DFT results

When holes in the valence band of Zn$_{2}$VO$_{3}$(PO$_{4}$) in Cm, #8 is calculated with r2SCAN + spin-orbit coupling, the thermopower S with 1e+18 carriers/cm³ at 900 K is 745 uV/K, the thermopower S with 1e+19 carriers/cm³ at 900 K is 546 uV/K, the thermopower S with 1e+20 carriers/cm³ at 900 K is 350 uV/K and the thermopower S with 1e+21 carriers/cm³ at 900 K is 171 uV/K.

When mobile electrons in Cs$_{2}$AgSbCl$_{6}$ double perovskite is calculated with r2SCAN + spin-orbit coupling, the thermopower S with 1e+18 carriers/cm³ at 900 K is -630 uV/K, the thermopower S with 1e+19 carriers/cm³ at 900 K is -432 uV/K, the thermopower S with 1e+20 carriers/cm³ at 900 K is -239 uV/K and the thermopower S with 1e+21 carriers/cm³ at 900 K is -74 uV/K.

We ran HSE06 + spin-orbit coupling on holes in the valence band of tetragonal Ba$_{2}$MgSi$_{2}$O$_{7}$ (remark: The holes are so heavy that they may hop rather than move in bands, which the calculation assumes) and found that its thermopower S with 1e+18 carriers/cm³ at 900 K is 858 uV/K, its thermopower S with 1e+19 carriers/cm³ at 900 K is 659 uV/K, its thermopower S with 1e+20 carriers/cm³ at 900 K is 461 uV/K and its thermopower S with 1e+21 carriers/cm³ at 900 K is 262 uV/K.

We ran HSE06 + spin-orbit coupling on holes in the valence band of Sr(NO$_{3}$)$_{2}$ in Pa$\bar{3}$, #205 (remark: The holes are so heavy that they may hop rather than move in bands, which the calculation assumes) and found that its thermopower S with 1e+18 carriers/cm³ at 900 K is 862 uV/K, its thermopower S with 1e+19 carriers/cm³ at 900 K is 664 uV/K, its thermopower S with 1e+20 carriers/cm³ at 900 K is 465 uV/K and its thermopower S with 1e+21 carriers/cm³ at 900 K is 266 uV/K.

We ran r2SCAN + spin-orbit coupling on holes in RhTaO4 in I41md (remark: The undoped crystal's own electrons and holes change the coefficient by 10 μV/K or more up to 10¹⁸ per cm³ at 900 K, and the second set's often at heavier doping and lower temperature too. Those values hang on the gap, and on giving electrons and holes the same relaxation time. r2SCAN usually makes a gap too narrow. HSE06 gives these bands a gap of 2.72 eV) and found that its thermopower S with 1e+18 carriers/cm³ at 900 K is 706 uV/K, its thermopower S with 1e+19 carriers/cm³ at 900 K is 560 uV/K, its thermopower S with 1e+20 carriers/cm³ at 900 K is 364 uV/K and its thermopower S with 1e+21 carriers/cm³ at 900 K is 177 uV/K.

We ran HSE06 + spin-orbit coupling on holes in In2P2O7 in P21/c (remark: The holes are so heavy that they may hop rather than move in bands, which the calculation assumes) and found that its thermopower S with 1e+18 carriers/cm³ at 900 K is 801 uV/K, its thermopower S with 1e+19 carriers/cm³ at 900 K is 603 uV/K, its thermopower S with 1e+20 carriers/cm³ at 900 K is 404 uV/K and its thermopower S with 1e+21 carriers/cm³ at 900 K is 207 uV/K.

We ran HSE06 + spin-orbit coupling on holes in the valence band of Na$_{2}$S$_{4}$O$_{6}$·2H$_{2}$O in C2, #5 and found that its thermopower S with 1e+18 carriers/cm³ at 900 K is 768 uV/K, its thermopower S with 1e+19 carriers/cm³ at 900 K is 570 uV/K, its thermopower S with 1e+20 carriers/cm³ at 900 K is 371 uV/K and its thermopower S with 1e+21 carriers/cm³ at 900 K is 171 uV/K.

We ran r2SCAN + spin-orbit coupling on holes in Cu2CdSiSe4 in Pmn21 (remark: The undoped crystal's own electrons and holes change the coefficient by 10 μV/K or more up to 10¹⁸ per cm³ at 900 K, and the second set's often at heavier doping and lower temperature too. Those values hang on the gap, and on giving electrons and holes the same relaxation time. r2SCAN usually makes a gap too narrow. HSE06 gives these bands a gap of 1.53 eV) and found that its thermopower S with 1e+18 carriers/cm³ at 900 K is 220 uV/K, its thermopower S with 1e+19 carriers/cm³ at 900 K is 511 uV/K, its thermopower S with 1e+20 carriers/cm³ at 900 K is 328 uV/K and its thermopower S with 1e+21 carriers/cm³ at 900 K is 164 uV/K.

When mobile electrons in BiScO$_{3}$ in C2/c, #15 is calculated with HSE06 + spin-orbit coupling, the thermopower S with 1e+18 carriers/cm³ at 900 K is -582 uV/K, the thermopower S with 1e+19 carriers/cm³ at 900 K is -385 uV/K, the thermopower S with 1e+20 carriers/cm³ at 900 K is -199 uV/K and the thermopower S with 1e+21 carriers/cm³ at 900 K is -80 uV/K.

We ran HSE06 + spin-orbit coupling on mobile electrons in SrBi$_{2}$Ta$_{2}$O$_{9}$ in I4/mmm, #139 and found that its thermopower S with 1e+18 carriers/cm³ at 900 K is -658 uV/K, its thermopower S with 1e+19 carriers/cm³ at 900 K is -460 uV/K, its thermopower S with 1e+20 carriers/cm³ at 900 K is -262 uV/K and its thermopower S with 1e+21 carriers/cm³ at 900 K is -80 uV/K.

We ran r2SCAN + spin-orbit coupling on holes in Na3AgS2 in Ibam and found that its thermopower S with 1e+18 carriers/cm³ at 900 K is 799 uV/K, its thermopower S with 1e+19 carriers/cm³ at 900 K is 601 uV/K, its thermopower S with 1e+20 carriers/cm³ at 900 K is 403 uV/K and its thermopower S with 1e+21 carriers/cm³ at 900 K is 212 uV/K.

We ran HSE06 + spin-orbit coupling on mobile electrons in Mg$_{3}$Ti$_{2}$O$_{7}$ in Cmc2$_{1}$, #36 and found that its thermopower S with 1e+18 carriers/cm³ at 900 K is -830 uV/K, its thermopower S with 1e+19 carriers/cm³ at 900 K is -632 uV/K, its thermopower S with 1e+20 carriers/cm³ at 900 K is -434 uV/K and its thermopower S with 1e+21 carriers/cm³ at 900 K is -241 uV/K.